Computed values

| Crystal | Symmetry | System | Method | Remark | Result |
|---|---|---|---|---|---|
| In4Li5 | - | thin (0001)-oriented layer, about 9 Å thick ({111} on the underlying cubic axes) | r²SCAN | doubtful | WF 2.9 eV |
| (11-20) AlYO3 surface | #167 | 8.0 Å film | MACE-MPA-0 (machine-learned potential) | - | E_surf 1.2 J/m2 |
| Sn2S3Se | Imm2 | Br substituting for Se, 1 in 4 | r²SCAN | - | lattice parameter along the a axis 7.409 Å; b-axis lattice constant 7.558 Å; unit-cell parameter c 10.58 Å; average bond length at the dopant site (3 nearest neighbors) 2.901 Å; relative change in volume per atom 0.474 % |
| W4SeS7 | #160 | two-dimensional structure, 1 layer | HSE06@PBE | doubtful | E_vac − E_CBM 3.5 eV |